wet-etch step in which H$_3$PO$_4$ in water breaks the Si-O bond of SiF$_3$-OGe(OH)$_3$ (cluster model of the oxide formed on SiGe), associative pathway, 3 additional explicit waters, etchant concentration 1 mol/L; PBE0-D3(BJ)/SMD//B3LYP-D4 (remark: this method missed its lab check); reactant-complex free energy at 25 °C, referenced to the free reactants 14.2 kJ/mol; Gibbs energy change from the separated reactants to the first intermediate (adduct) at 25 °C 7.1 kJ/mol; ΔG of TS2 vs. separated reactants (Si–O formation, 25 °C) 23.7 kJ/mol; ΔG(IM2) relative to isolated reactants (adduct, T = 25 °C) 16.1 kJ/mol; relative Gibbs energy of the third transition state (hydrogen transfer, 25 °C, separated reactants = 0) 27.6 kJ/mol; Gibbs energy of the third reaction intermediate (adduct) minus the summed Gibbs energies of the individual reactants at 25 °C 25.4 kJ/mol